When the barium rhodium arsenide BaRh2As (R-3m, rhombohedral) (keeping the BaRh2Sb lattice) is calculated with r2SCAN, the mean nearest-neighbour (NN) spacing is 2.771 Å and the average nearest-neighbor distance at the 6-coordinate As site is 2.637 Å.
When Ga4BSb5 (Imm2, orthorhombic) (keeping the Al4BSb5 lattice) is calculated with r2SCAN, the mean nearest-neighbour (NN) spacing is 2.524 Å and the average nearest-neighbor distance at the 4-coordinate Ga site is 2.657 Å.
When the cadmium lead oxide Cd2PbO4 (C2/m, monoclinic) is calculated with r2SCAN, the mean nearest-neighbour (NN) spacing is 2.135 Å, the lattice parameter b is 3.414 Å, the unit-cell parameter c is 5.709 Å, the cell angle beta (conventional cell) is 115.5 deg and the average nearest-neighbor distance at the 6-coordinate Pb site is 2.208 Å.
When In4GaP3As2 (Imm2, orthorhombic) (keeping the In4GaP3Sb2 lattice) is calculated with r2SCAN, the mean nearest-neighbour (NN) spacing is 2.614 Å and the average nearest-neighbor distance at the 4-coordinate As site is 2.663 Å.
When TiCuZnAl intermetallic (F-43m, cubic) (keeping the TiPdZnAl lattice) is calculated with r2SCAN, the mean nearest-neighbour (NN) spacing is 2.681 Å and the average nearest-neighbor distance at the 8-coordinate Cu site is 2.681 Å.
When hcp Ir (P63/mmc) (+3.6% biaxial strain in the (11-20) plane, other dimensions held) is calculated with r2SCAN, the mean nearest-neighbour (NN) spacing is 2.730 Å, the shortest Ir–X distance (X in the first shell) is 2.730 Å and the longest Ir–X distance (X = first-shell neighbor) is 2.811 Å.
We ran r2SCAN on Au2GeSiS4 (Fmm2) (on the lattice of Ag2GeSiS4) and found that its mean nearest-neighbour (NN) spacing is 2.263 Å and its average nearest-neighbor distance at the 4-coordinate Au site is 2.578 Å.
When Ta3VC2 (Pm) (on the lattice of Ta3NbC2) is calculated with r2SCAN, the mean nearest-neighbour (NN) spacing is 2.153 Å and the average nearest-neighbor distance at the 3-coordinate V site is 2.110 Å.
We ran r2SCAN on HfTi2 (P6/mmm) (on the lattice of HfZr2) and found that its mean nearest-neighbour (NN) spacing is 2.970 Å and its average nearest-neighbor distance at the 11-coordinate Ti site is 3.150 Å.
We ran r2SCAN+D3(BJ) on the vanadium hafnium tungsten sulfide V2HfWS8 (Pmm2, orthorhombic) (keeping the V2TiWS8 lattice) and found that its mean nearest-neighbour (NN) spacing is 2.377 Å and its average nearest-neighbor distance at the 6-coordinate Hf site is 2.475 Å.
We ran r2SCAN on YZn2Ge (P4/mmm) (+2.4% biaxial strain in the (001) plane, other dimensions held) and found that its mean nearest-neighbour (NN) spacing is 2.984 Å, its shortest Ge–X distance (X in the first shell) is 2.984 Å and its longest Ge–X distance (X = first-shell neighbor) is 3.043 Å.
When nickel titanium (Pmma, orthorhombic) (keeping the TiPd lattice) is calculated with r2SCAN, the mean nearest-neighbour (NN) spacing is 2.576 Å and the average nearest-neighbor distance at the 12-coordinate Ni site is 2.776 Å.
We ran HSE06 on the magnesium mercury oxide MgHgO2 (R-3m, rhombohedral) (P = 4 GPa) (remark: doubtful: two programs disagree under PBEsol) and found that its mean nearest-neighbour (NN) spacing is 2.003 Å.
When Ti5Ni3 intermetallic (P4/mmm, tetragonal) (keeping the Ti5Ir3 lattice) is calculated with r2SCAN, the mean nearest-neighbour (NN) spacing is 2.649 Å and the average nearest-neighbor distance at the 8-coordinate Ni site is 2.657 Å.
When MnNi3Ga2 intermetallic (P-3m1, trigonal) (+1.5% biaxial strain parallel to (0001), zero out-of-plane strain) is calculated with r2SCAN, the mean nearest-neighbour (NN) spacing is 2.473 Å, the shortest Ni–X distance (X in the first shell) is 2.452 Å and the longest Ni–X distance (X = first-shell neighbor) is 3.088 Å.
When Mg2SSe (I-42d, tetragonal) (-3% biaxial strain parallel to (001), zero out-of-plane strain) is calculated with r2SCAN, the mean nearest-neighbour (NN) spacing is 2.434 Å, the shortest Mg–X distance (X in the first shell) is 2.408 Å and the longest Mg–X distance (X = first-shell neighbor) is 2.512 Å.
We ran r2SCAN+rVV10 on AgF (I4/mmm) (on the lattice of HgF) and found that its mean nearest-neighbour (NN) spacing is 2.420 Å and its average Ag-site bond length (first coordination sphere) is 2.420 Å.
We ran r2SCAN on Sc2InGa2N5 (C2/m) (on the lattice of Sc2InAl2N5) and found that its mean nearest-neighbour (NN) spacing is 2.126 Å and its average nearest-neighbor distance at the 6-coordinate Ga site is 2.143 Å.
When CdLa2SiO6 (R-3, rhombohedral) (keeping the MgLa2SiO6 lattice) is calculated with r2SCAN, the mean nearest-neighbour (NN) spacing is 1.903 Å and the average nearest-neighbor distance at the 6-coordinate Cd site is 2.137 Å.
We ran r2SCAN on ScPtGa intermetallic (P6_3/mmc, hexagonal) (keeping the TiPtGa lattice) and found that its mean nearest-neighbour (NN) spacing is 2.601 Å and its average nearest-neighbor distance at the 14-coordinate Sc site is 2.859 Å.
When V4Rh4Ga2BiSb (I-4) (on the lattice of Nb4Rh4Ga2BiSb) is calculated with HSE06, the mean nearest-neighbour (NN) spacing is 2.532 Å and the average nearest-neighbor distance at the 10-coordinate V site is 2.872 Å.
When MgZnSeS (P1) (+2.4% biaxial strain in the (001) plane, other dimensions held) is calculated with r2SCAN, the mean nearest-neighbour (NN) spacing is 2.434 Å, the shortest S–X distance (X in the first shell) is 2.341 Å and the longest S–X distance (X = first-shell neighbor) is 2.551 Å.
We ran r2SCAN on PbFCl-type BaFCl ([001], [110] shear strain component = +3.6%) and found that its mean nearest-neighbour (NN) spacing is 2.835 Å, its shortest Cl–X distance (X in the first shell) is 3.228 Å and its longest Cl–X distance (X = first-shell neighbor) is 3.388 Å.
When CaMoAsO6 (P312, trigonal) (keeping the BaMoAsO6 lattice) is calculated with r2SCAN, the mean nearest-neighbour (NN) spacing is 1.984 Å and the average nearest-neighbor distance at the 6-coordinate Ca site is 2.658 Å.
We ran HSE06 on PbTi2O5 (C2) (on the lattice of BaTi2O5) and found that its mean nearest-neighbour (NN) spacing is 1.899 Å and its average Pb-site bond length (first coordination sphere) is 2.727 Å.
When alpha-ThSi2-type lanthanum digermanide ([001] axis strained by +1.5%, remaining dimensions unchanged) is calculated with r2SCAN, the mean nearest-neighbour (NN) spacing is 2.805 Å, the shortest Ge–X distance (X in the first shell) is 2.554 Å and the longest Ge–X distance (X = first-shell neighbor) is 2.589 Å.
When the yttrium lutetium vanadium selenide YLuV2Se8 (I-4, tetragonal) (+1.5% biaxial strain parallel to (001), zero out-of-plane strain) is calculated with r2SCAN, the mean nearest-neighbour (NN) spacing is 2.415 Å, the shortest V–X distance (X in the first shell) is 2.304 Å and the longest V–X distance (X = first-shell neighbor) is 2.309 Å.
When In2SnBi2 intermetallic (C2/m, monoclinic) (+1% biaxial strain parallel to (100), zero out-of-plane strain) is calculated with r2SCAN, the mean nearest-neighbour (NN) spacing is 3.196 Å, the shortest Sn–X distance (X in the first shell) is 3.119 Å and the longest Sn–X distance (X = first-shell neighbor) is 3.881 Å.
When the copper indium gallium sulfide Cu2InGaS4 (I-4, tetragonal) ([001], [110] shear strain component = +3.6%) is calculated with HSE06, the mean nearest-neighbour (NN) spacing is 2.327 Å, the shortest Cu–X distance (X in the first shell) is 2.323 Å and the longest Cu–X distance (X = first-shell neighbor) is 2.352 Å.
When the indium aluminum phosphide In3Al4P7 (R3m, rhombohedral) (keeping the In3Al4As7 lattice) is calculated with HSE06, the mean nearest-neighbour (NN) spacing is 2.486 Å and the average nearest-neighbor distance at the 4-coordinate P site is 2.540 Å.
We ran r2SCAN on TiAuAl intermetallic (F-43m, cubic) (keeping the HfAuAl lattice) and found that its mean nearest-neighbour (NN) spacing is 2.706 Å and its average nearest-neighbor distance at the 4-coordinate Ti site is 2.706 Å.
We ran r2SCAN+D3(BJ) on As5P3 (P3m1, trigonal) ([11-20] axis strained by +3%, remaining dimensions unchanged) and found that its mean nearest-neighbour (NN) spacing is 2.389 Å, its shortest As–X distance (X in the first shell) is 2.368 Å and its longest As–X distance (X = first-shell neighbor) is 2.494 Å.